DFT results

An O atom (bonded to 1 Ga and 2 Zn at 1.86 to 1.98 Å) in a-InGaZnO4 (cooling rate 3 K/ps) (defect-free, quenched sample 7) was studied in r2SCAN with semicore states (remark: such values missed their lab check; a learned potential made the glass), where its ¹⁷O C_Q equals 4.50 MHz.